Cu3Au-type VPt3, under uniaxial strain of -3% in the [001] direction; CHGNet 0.3.0 (machine-learned potential) (remark: without LO-TO splitting); maximum zone-center phonon frequency (no LO-TO splitting) 142 1/cm